Calculated properties

When Fe5Si (space group P-3m1) (-0.5% biaxial strain in the (0001) plane) is calculated with PBEsol, the cell length a is 3.906 angstrom, the c is 4.826 angstrom, the calculated density is 8.002 g cm⁻³, the average nearest-neighbor distance ⟨dNN⟩ is 2.392 angstrom, the minimum distance from Fe to its nearest neighbors is 2.390 angstrom and the first-shell Fe bond distance (max.) is 2.414 angstrom.
We ran r2SCAN on Ru6CuRhAl16 (space group C2/m) (+3% biaxial strain in the (001) plane) and found that its first-shell Cu bond distance (max.) is 3.271 angstrom and its strain along the (001) plane normal is -2.590 %.